Simulation summary

DFT-PBE predicts that cubic ordered Ba0.25Sr0.75F2 (No. 221) has a conduction-band effective mass of 0.52 m_0.